DFT results

Task: estimate the GGA-PBEsol result for LaAuS2O (#4) (remark: doubtful).
Answer: static permittivity 13

Q: What does GGA-PBEsol give for Sr6Se3TeS2 (#12)?
A: The static permittivity is 12.

Q: What does r2SCAN meta-GGA give for Rb2SrSn2Se4 (#12) (remark: doubtful)?
A: The static permittivity is 16.

Task: estimate the GGA-PBEsol result for Ca4PCl5 (#12) (fixed Ca4PBr5 cell).
Answer: static permittivity 10

Task: estimate the GGA-PBEsol result for AgGaGeSe4 (#82) (remark: doubtful).
Answer: static permittivity 12

Q: What does GGA-PBEsol give for Ca2SSe (#166)?
A: The static permittivity is 12.

Q: What does GGA-PBEsol give for LiInRuH6 (#149)?
A: The static permittivity is 24.

Q: What does r2SCAN meta-GGA give for CaCdSn3O8 (Cm) (on the lattice of SrCaSn3O8)?
A: The static permittivity is 11.

Q: What does GGA-PBEsol give for GaSc4InN6 (#156) (remark: doubtful)?
A: The static permittivity is 51.

Q: What does r2SCAN meta-GGA give for MgY2ZrN4 (#121) (fixed MgIn2ZrN4 cell)?
A: The static permittivity is 11.

Task: estimate the r2SCAN meta-GGA result for In3GaAl2P2As4 (#1) (remark: doubtful).
Answer: static permittivity 12

Task: estimate the GGA-PBEsol result for CsKC8N6 (Cm).
Answer: static permittivity 4